DFT results

tetragonal YSi$_{2}$(001)/TaAs(001) stack | r2SCAN+rVV10 | W$_{sep}$ 1.62 J/m2 | contact potential difference V$_{CPD}$ 0.21 eV
Ca$_{3}$Ti$_{2}$O$_{7}$(100)/Cu$_{3}$NbS$_{4}$(100) stack | r2SCAN+rVV10 | W$_{sep}$ 0.75 J/m2 | interface dipole barrier -1.76 eV
MgGeAs$_{2}$(101)/AgGaSe$_{2}$(101) stack, coincidence cell 2 | r2SCAN+rVV10 | W$_{sep}$ 0.78 J/m2 | interface dipole potential step -0.63 eV
NbSi$_{2}$(0001)/NbAs(001) stack | r2SCAN+rVV10 (remark: the work of separation and contact potential missed their lab checks) | W$_{sep}$ 2.66 J/m2 | contact potential difference V$_{CPD}$ -0.23 eV
Pb$_{2}$ZrTiO$_{6}$(100) [perovskite (110)]/Bi$_{2}$MoO$_{6}$(100) stack | r2SCAN+rVV10 | W$_{sep}$ 1.60 J/m2 | interface dipole barrier -2.05 eV
AgAlSe$_{2}$(101)/MgSiAs$_{2}$(101) stack, coincidence cell 2 | r2SCAN+rVV10 | W$_{sep}$ 0.96 J/m2 | interface dipole potential step 0.72 eV
Mo$_{2}$C(010)/Bi$_{2}$Al$_{4}$O$_{9}$(001) stack | r2SCAN+rVV10 (remark: this method failed a lab check: work of separation) | W$_{sep}$ 1.38 J/m2
Ra(100)/SiO$_{2}$(100) (I$\bar{4}$2d) stack | r2SCAN+rVV10 (remark: this method failed a lab check: work of separation) | W$_{sep}$ 1.59 J/m2
NbP(001)/NdSe(100) stack | r2SCAN+rVV10 (remark: the work of separation and contact potential missed their lab checks) | W$_{sep}$ 1.56 J/m2 | contact potential difference V$_{CPD}$ 2.06 eV
P-43m Cu3TaS4(100) on Fm-3m LuN(100) | r2SCAN+rVV10 | W$_{sep}$ 0.95 J/m2 | interface dipole barrier 1.49 eV
Fe(111)/Si(111) stack | r2SCAN+rVV10 (remark: this method failed a lab check: work of separation) | W$_{sep}$ 4.72 J/m2
Ti$_{2}$AlN(0001)/ZnAl$_{2}$O$_{4}$(111) stack | r2SCAN+rVV10 (remark: this method failed a lab check: work of separation) | W$_{sep}$ 2.90 J/m2
NbP(001)/LaPd$_{3}$(100) stack | r2SCAN+rVV10 (remark: the work of separation and contact potential missed their lab checks) | W$_{sep}$ 2.96 J/m2 | contact potential difference V$_{CPD}$ -0.23 eV
TaP(001)/LaCd(110) stack | r2SCAN+rVV10 (remark: the work of separation and contact potential missed their lab checks) | W$_{sep}$ 2.17 J/m2 | contact potential difference V$_{CPD}$ 1.16 eV
PtAl(111)/NiSb(0001) stack | r2SCAN+rVV10 | W$_{sep}$ 3.17 J/m2
I-42d SiO2(110) on I-42d CuInS2(101) | r2SCAN+rVV10 | W$_{sep}$ 0.61 J/m2 | interface dipole barrier -0.03 eV
NbAs(001)/Y$_{2}$C(10$\bar{1}$4) stack | r2SCAN+rVV10 (remark: the work of separation and contact potential missed their lab checks) | W$_{sep}$ 1.61 J/m2 | contact potential difference V$_{CPD}$ 1.59 eV
F-43m InP(100) on F-43m InAs(100), fit 4 | r2SCAN+rVV10 | W$_{sep}$ 1.96 J/m2 | interface dipole potential step 0.14 eV
SnTe(100)/In$_{2}$O$_{3}$(100) stack | r2SCAN+rVV10 | W$_{sep}$ 0.96 J/m2 | interface dipole barrier -0.70 eV
MoP(0001)/trigonal SiO$_{2}$(10$\bar{1}$0) stack | r2SCAN+rVV10 (remark: this method failed a lab check: work of separation) | W$_{sep}$ 2.44 J/m2
YAg(110)/cubic C(110) stack | r2SCAN+rVV10 (remark: this method failed a lab check: work of separation) | W$_{sep}$ 3.34 J/m2
CoGe$_{2}$(110)/CuGaSe$_{2}$(101) stack | r2SCAN+rVV10 (remark: this method failed a lab check: work of separation) | W$_{sep}$ 1.27 J/m2
P21/c Co2Al9(101) on P21/c NdCuS2(001) | r2SCAN+rVV10 (remark: this method failed a lab check: work of separation) | W$_{sep}$ 1.16 J/m2
NiSb(0001)/bcc W(111) stack | r2SCAN+rVV10 (remark: the work of separation and contact potential missed their lab checks) | W$_{sep}$ 3.95 J/m2